Simulation summary

When scandium replacing silver (Sc<sub>Ag</sub>) in chalcopyrite AgGaS<sub>2</sub> (1 in 16) is calculated with r2SCAN, the a-axis length is 5.760 angstrom, the c lattice constant is 10.45 angstrom, the doped-site bond distance d<sub>avg</sub>, averaged over the 4 nearest neighbours is 2.535 angstrom and the change in cell volume per atom is 0.729 %.